Computed values

compound  space group  theory  ΔH_f [eV atom⁻¹]
La₂IrNi₂  Immm, #71  DFT (PBEsol)  -0.4
Ba2TiTaO6  Fm-3m  DFT (PBEsol)  -3.2
BaIn2  P6/mmm  optB88-vdW  -0.5
TiRu₇  Fm-3m, #225  HSE06 hybrid DFT  -0.1
Hf2Ti2As  P-3m1  DFT (PBEsol)  -0.2
BeGeP2  I-42d  PET-OMat-S (machine-learned potential)  -0.3
ScHfAu₂  Fm-3m, #225  DFT (PBEsol)  -0.6
GeTe3  P4/mmm  PET-OMAD-S (machine-learned potential)  0.0